According to DFT-r2SCAN, the (102) surface of Th2Al3Si [Pmm2] has a surface energy of 1.1 J/m2.
At the DFT-PBEsol level, the (11-26) surface of BaCu4As2 [R-3m] shows a surface energy of 0.8 J/m2.
At the r²SCAN+rVV10 level, a tetragonal BaZnBiAs(101) slab [I4/mmm, No. 139] shows a surface energy of 0.6 J/m2.
At the DFT-r2SCAN level, a monoclinic FeCoSi$_{2}$(001) slab [P2$_{1}$, No. 4] shows a surface energy of 2.2 J/m2.
According to DFT-r2SCAN, a tetragonal BeZnGe$_{2}$As$_{4}$(121) slab [I$\bar{4}$, No. 82] has a surface energy of 0.8 J/m2.
At the DFT-r2SCAN level, the (100) surface of Ca8Ta11NbO38 [P2] shows a surface energy of 1.0 J/m2.
At the DFT-r2SCAN level, a (001)-oriented surface of Hf₄TlN₂ (hafnium thallium nitride) [Cmcm] shows a surface energy of 1.6 J/m2.
At the DFT-PBEsol level, the (10-11) surface of Ca3Pd2 [R-3] shows a surface energy of 0.7 J/m2.